compound	theory	remark	log10 of the forward rate constant in s⁻¹ (200 °C)	log10 of the forward rate constant in s⁻¹ (300 °C)	log10 of the forward rate constant in s⁻¹ (400 °C)	log10 of the backward rate constant in s⁻¹ (300 °C, per site at unit coverages)
removal of the CH3C(CH2)C(CH2)CH2 ligand from adsorbed Ru(CH3C(CH2)C(CH2)CH2) on Ru(10-15) to form Ru* + CH3C(CH2)C(CH2)CH2*	harmonic transition-state theory on rev-vdW-DF2	this method missed its lab check on barriers; the saddle has no imaginary mode on a rigid slab; the barrier may be far too high, as the path may not begin at the reactant's lowest pose	5.5	6.9	7.9	8.2
surface decomposition of Mo(OH)* to Mo* + OH* over Mo(111)	harmonic transition-state theory on optB88-vdW//rev-vdW-DF2	the same calculation in rev-vdW-DF2 missed its lab check on barriers	6.6	7.8	8.7	10.3